a parallel bilayer of WSe2 midway between AbA BcB and AbA CaC stacking, at +4% biaxial strain, sites lettered from the bottom, anions in capitals; optB86b-vdW (remark: not checked against measurements; sensitive to the choice of valence shells); stacking energy relative to AbA BcB 18.80 meV per unit cell; van der Waals gap (distance between facing atomic planes) 3.254 angstrom
gaseous Ir(OMe)2, name: dimethoxoiridium; r2SCAN-D4//ωB97X-D3(BJ) (remark: a ground state's spin is unsure); electronic energy of the quartet relative to the doublet 0.21 eV
Si(100)-2×1 with the dangling bond of every dimer atom saturated by one H, etch step (*Si)2(*SiH)Si(OH) + H2O(g) + NH3(g) → (*Si)(*SiH)Si(OH)2 + *SiH + NH3(g) (H2O breaking the Si-Si back bond, with NH3 as the proton's relay), 1.18 nm² cell; RPBE//r2SCAN+rVV10 (remark: r2SCAN+rVV10 missed its lab check on barriers; a higher saddle may lie on the way; the saddle covers only a later part of the step); E_act (adsorbed reactants → TS) 1.70 eV; saddle-point energy relative to the separated-reactant asymptote 1.42 eV
the reaction Me-amd* + NH3* → HMe-amd* + NH2* on Ir(111), HMe-amd: N,N'-dimethylacetamidine, Me-amd: N,N'-dimethylacetamidinate; optB88-vdW//rev-vdW-DF2 (remark: the same calculation in rev-vdW-DF2 missed its lab check); activation barrier with respect to the separately adsorbed reactants 0.93 eV
neutral Si atom interacting with a neutral Co atom in vacuum, lowest electronic state found, spin-unrestricted; scalar-relativistic r2SCAN; twice the total spin projection (2S_z) at 0.2 Å 1; twice the total spin projection (2S_z) at 0.25 Å 1; twice the total spin projection (2S_z) at 0.3 Å 1; twice the total spin projection (2S_z) at 0.35 Å 1; twice the total spin projection (2S_z) at 0.4 Å 1; twice the total spin projection (2S_z) at 0.45 Å 3
MeOH adsorbed on W(110), with half a layer of O in threefold hollows (2×1), coverage 0.88 per nm², intact; rev-vdW-DF2; shortest bond from adsorbate O to surface W 2.27 angstrom
one H2S molecule on a defect-free, unsupported hexagonal SiO2 bilayer membrane, in its well within the opening; r2SCAN+rVV10; vertical distance from the center of mass (COM) to the sheet's midplane 0.01 angstrom; acute angle between the line from the molecule's S to the mean of its H and the sheet's normal 45 degrees; atoms-in-molecules (AIM) net charge of the molecule 0.01 e; minimum H(molecule)–O(membrane) separation 2.05 angstrom; minimum H(molecule)–Si(membrane) separation 2.53 angstrom; minimum S(molecule)–Si(membrane) separation 3.31 angstrom
[Zr(C2H5O7P2)(OH)(H2O)4]⁰(aq), dodecahedral, singlet, ligand bound by 3 phosphoryl O, protonated at alcohol O and phosphoryl O; ligand, in any protonation state: 1-hydroxyethane-1,1-diphosphonate; B3LYP-D4/C-PCM with no outer waters; shortest bond length from Zr to the ligand's phosphoryl O 2.138 Å; longest bond length from Zr to the ligand's phosphoryl O 2.279 Å; Zr–OH bond length 2.013 angstrom; shortest Zr–O(aqua) bond length 2.306 angstrom; length of the longest zirconium–water bond 2.346 angstrom
non-crystalline In–Ga–Zn oxide with [In]:[Ga]:[Zn] = 3:1:1, O atom (bonded to 1 In and 2 Ga; 3.14 Å from the defect) at interstitial H (charge -1; as H on metal; nearest metals In at 1.9 Å, In at 1.9 Å, Ga at 2.7 Å, Zn at 3.0 Å and Zn at 3.0 Å); r2SCAN meta-GGA (remark: not checked against measurements; a learned potential made the glass; usually not the lowest form at this charge; includes a lasting rearrangement of the glass; without the cell's charged background, about 0.2 eV higher per unit of positive charge; with the core hole its sign may differ); O 1s BE shift (initial state only) vs. mean O BE of the defect-free film -0.12 eV; O 1s binding energy shift without final-state effects, relative to the same atom in the absence of the defect 0.14 eV
amorphous Al2O3 on amorphous SiO2, O vacancy (charge 0; 5.9 Å into the amorphous SiO2 from the interface; nearest its centre are Si at 1.4 Å, Si at 1.5 Å and O at 2.4 Å) in a stack; PBEsol on HSE06 geometries (remark: atoms' shifts narrowly missed their lab check; one small model of the interface); change in initial-state O 1s binding energy caused by the defect at one atom 4.2 Å from its centre -0.02 eV
amorphous Si3N4 surface with 4.3 NH2 and 4.3 NH groups per nm², adsorbed product of the step N-H* + SiMe3(NMe2) → N-SiMe3* + HNMe2, coverage 0.86 per nm²; r2SCAN on r2SCAN+rVV10 geometries (remark: one small patch, and a learned potential made the glass; the surface is metastable, as it has a lower form; the product may have lower forms); ΔE_vac relative to the adsorbate-free surface 0.22 eV
gas-phase reaction [AlHMe2]2 → 2 AlHMe2; a collision-limit estimate on PBE0-D3(BJ) (remark: not checked against measurements); upper-bound log10 k(p→∞) at 200 °C, with k in s⁻¹ 2.5; upper-bound log10 k(p→∞) at 300 °C, with k in s⁻¹ 5.4; upper-bound log10 k(p→∞) at 400 °C, with k in s⁻¹ 7.4
gaseous GeH(iBu), name: hydrido(isobutyl)germanium; ωB97M-V//ωB97X-D3(BJ) (remark: not checked against measurements); adiabatic electron affinity 0.80 eV
[MoO2F(OH)(H2O)2](aq) (distorted Oh, singlet) → [MoO2F(OH)(H2O)](aq) (TBP, singlet), balanced by liquid water; ωB97M-V/SMD//B3LYP-D4 with no outer waters (remark: not checked against measurements); ΔG⦵ at 25 °C 7.9 kJ mol⁻¹
Langmuir–Hinshelwood step RhCl(PF3)2* + BH2* → Rh(PF3)2* + BH2Cl* on Rh(211); rev-vdW-DF2 (remark: this method missed its lab check; a bond is so stretched that an adsorbate may be little more than its pieces; the barrier may be far too high, as the path may not begin at the reactant's lowest pose; the path may not begin at the reactant's pose; only an estimate, as no saddle converged; further bonds break past the saddle); activation barrier with respect to the separately adsorbed reactants 0.74 eV
SeH + Cl⁻ channel of DEA to gaseous SeHCl; B2GP-PLYP-D3(BJ)//ωB97X-D3(BJ) (remark: not checked against measurements); Eth (thermochemical, 0 K) -1.10 eV
an O vacancy in a stack of amorphous SiO2 between TiN(001) electrodes with 1.7 more O per nm², 8.3 Å from the electrode's outer plane at interface 2, in the amorphous SiO2, at a site bonded to 2 Si, 8.6×10¹³ per cm²; r2SCAN meta-GGA (remark: one site in one model); charge state at the electrode Fermi level 0.00 e; ΔN_Bader of the electrode due to the defect (positive for electrons gained) 0.00; smallest Si-Si separation across the vacancy 2.79 angstrom
cubic rhodium silicide in No. 198, isolated [111] nanowire with a diameter of 0.45 nm, made, 10 atoms per repeat, as Rh5Si5; r2SCAN meta-GGA (remark: partly reconstructed from the ideal cut); average bond length change upon relaxation from the ideal cut -0.5 %; largest center-to-center distance between atoms across the nanowire 3.6 angstrom
CuAu-ordered GaAlAs2 in P-4m2, Rh on Ga's site, an ordered alloy; HSE06 hybrid DFT; zero-phonon transition energy for electron capture by the q = 0 defect 1.04 eV; dFC (electron capture, initial charge state 0) 0.16 eV; mean phonon energy ħω for electron capture at q = 0 30 meV; lower limit of the Huang-Rhys parameter for electron capture at q = 0 5.5; classical NMP barrier (e⁻ capture, initial charge state 0) 1.18 eV; PL peak position for radiative electron capture by the 0 charge state 0.87 eV
amorphous In-Ga-Zn oxide (In:Ga:Zn = 1:3:6), Zn atom (bonded to 4 O at 1.91 to 2.05 Å) (the lower in coupling of 2 such), defect-free, quenched sample 4; r2SCAN meta-GGA (remark: such values missed their lab check; a learned potential made the glass); C_Q(⁶⁷Zn) 12.7 MHz; EFG asymmetry parameter η 0.75
amorphous In-Ga-Zn oxide (In:Ga:Zn = 2:3:1), O atom (of a hydroxyl; neighbours Ga at 2.01 Å (which has 5 O), Ga at 2.10 Å (5 O), Ga at 2.17 Å (5 O); H at 0.969 Å; 0.97 Å from the defect) at an O vacancy holding two H (charge +2; as one H on metal and a hydroxyl; the missing O was bonded to 1 In and 2 Ga; nearest metals Ga at 2.0 Å, In at 2.0 Å, Ga at 2.5 Å, Zn at 3.5 Å and Ga at 3.5 Å); HSE06 ΔSCF on r2SCAN geometries (remark: a learned potential made the glass; without the cell's charged background, about 0.2 eV higher per unit of positive charge); core-electron binding energy shift ΔCEBE of O 1s from the O mean in the defect-free film 1.33 eV
clean Ru(0001), reaction MoO2Br2 → MoO2Br* + Br*, 1.01 nm² cell; rev-vdW-DF2//r2SCAN+rVV10 (remark: not checked against measurements); E(adsorbed products) − E(separated reactants) -3.76 eV
[Cu(H2O)4]⁺ in aqueous solution, tetrahedral, singlet; B3LYP-D4/C-PCM with 12 explicit outer waters; mean bond length ⟨Cu–Ow⟩ 2.156 angstrom; average number of HBs donated to the outer solvating waters 8; avg. no. of H-bonds accepted from outer H₂O 4
monoclinic hafnium oxide, nearest-neighbor Si_Hf–V_O pair, charge +2, on the O site with 3 Hf at 2.04 to 2.14 Å and the O site with 4 Hf at 2.14 to 2.25 Å, atom: Hf with 6 O at 2.02 to 2.21 Å, 2.2 Å from the defect; HSE06 ΔSCF on r2SCAN geometries (remark: such values missed their lab check, which had only other elements; the frozen core may make Hf's shifts 10 to 20% too large); Hf 4f XPS chemical shift relative to the defect-free host 0.77 eV
Si–Ge oxidation by H2SO5(aq) in SiGe modeled as the Si(GeH3)(OH)2-GeH3 cluster, 3 further explicit waters, etchant at 1 mol/L, its parts already together, one-step oxidation; LC-ωPBE-D3(BJ)/SMD//B3LYP-D4 (remark: this method missed its lab check); complexation free energy at 25 °C (reactant complex minus separated reactants) 8.6 kJ mol⁻¹; ΔG(separated reactants → product complex) at 25 °C -474.1 kJ mol⁻¹
neutral In atom interacting with a neutral Cs atom in vacuum, lowest electronic state found, head-on collision, by centre-of-mass energy; scalar-relativistic LDA (remark: not checked against measurements); r_min at 1000 eV 0.737 angstrom; r_min at 3000 eV 0.531 angstrom
LiPt7 in Fm-3m, r2SCAN structure; r2SCAN+SOC; product of bulk resistivity and electron mean free path, ρ₀λ, for constant mean free path 6.28 ×10⁻¹⁶ Ω m²
Hf0.5Zr0.5O2:Ga (Pca2₁, 12.5% cation-site substitution, 3.12% of O sites vacant for charge balance), (111) film at 0% biaxial strain, one quasi-random Hf14Zr14Ga4O62 cell, single domain, axis 1 the long one and 3 along the polarization as counted from fluorite; r2SCAN+rVV10 (remark: not checked against measurements); 33 component of the piezoelectric stress tensor e -1.29 C/m²; 31 component of the piezoelectric stress tensor e -1.53 C/m²; 32 component of the piezoelectric stress tensor e -1.58 C/m²; 15 component of the piezoelectric stress tensor e -0.15 C/m²; 24 component of the piezoelectric stress tensor e 0.58 C/m²
rutile TiO2, (111) film clamped to the lattice of RuO2, space group Cm, the ideal rutile cell's axes a ≤ b, single domain at 0 K and fixed strain; DFT-LDA (remark: the same calculation in r2SCAN+rVV10 missed its lab check; its symmetry isn't settled; undoped rutile TiO2 comes out much too soft); out-of-plane dielectric constant between fields of ±1 MV/cm 316; induced out-of-plane polarisation at a field of 1 MV/cm, in the stiffer sense 27.91 μC/cm2; capacitive energy density at 1 MV/cm (E ⊥ film plane, stiffer bias direction) 13.85 J/cm³
bare m-HfO2(-111) surface, reaction Hf(acnac)* + Hacnac(g) → Hf(acnac)2* + H* (on O) (acnac = 4-iminopent-2-en-2-olate) at a top Hf atom (originally bonded to 6 O), 1.31 nm² cell; rev-vdW-DF2//r2SCAN+rVV10 (remark: not checked against measurements; a state may be metastable); energy of reaction for ligand uptake -1.34 eV
the gas-phase dissociation TeBr2⁺ → TeBr⁺ + Br; ωB97M-V//ωB97X-D3(BJ) (remark: not checked against measurements); dissociation energy at 0 K 2.07 eV
non-crystalline In–Ga–Zn oxide with [In]:[Ga]:[Zn] = 1:2:1, O atom (bonded to 1 In, 2 Ga and 1 Zn; 2.72 Å from the defect) at interstitial H (charge -1; as a hydroxyl; nearest metals In at 2.5 Å, In at 2.6 Å, In at 2.6 Å, Ga at 2.9 Å and In at 3.0 Å); HSE06 on r2SCAN geometries (remark: such values missed their lab check; a learned potential made the glass; it may ionize in a larger cell; metals trap two of the electrons, and in HSE06 such forms are almost never as stable as charge +1; includes a lasting rearrangement of the glass); ¹⁷O quadrupole coupling C_Q (eQV_zz/h) 3.30 MHz